1. the first intermediate in the aqueous cleavage of the Zn-O bond of Zn(OH)(H2O)2-OIn(OH)2(H2O) (a cluster model of an oxide of In, Ga, Zn or Sn, such as IGZO or ITO) by H2O2 (keeping its O-O bond), 3 further explicit waters, etchant at 1 mol/L, a path on which the metal first binds the new group; at this point: with the bond whole and a new group other than water on the metal: ωB97M-V/SMD//B3LYP-D4 bond order (Wiberg) of the Zn–O linkage to the departing fragment 0.13, intrinsic atomic orbital (IAO) charge on the Zn center 1.56 e, IAO charge q(O) of the leaving atom -1.01 e